C2N2Te [Cmce, No. 64], 4.5 GPa
functional: HSE06+BSE
E_b (lowest direct exciton): 0.867 eV
n_BSE(589 nm): 2.206